{"formula": "NpRh2Ge2", "sg": "I4/mmm", "case": "Si substituting for Ge, 25% Si", "xc": "DFT (PBEsol)", "density of states within about 0.4 eV of the Fermi level [states/eV per atom]": 1.650, "spin polarisation near the Fermi level [%]": 69.46, "net spin moment of the cell [μB]": 8.165, "largest spin moment on one atom [μB]": 3.570}
{"formula": "Pt₅NiCu₆", "sg": "Immm", "xc": "EAM (force field)", "volume [Å³/atom]": 12}